DFT results

| Crystal | Space group | Case | Functional | Specific surface energy [J/m^2] |
|---|---|---|---|---|
| KLaTi2O6 (100) surface | I-42m | 8.2 Å film | GGA-PBEsol | 1.00 |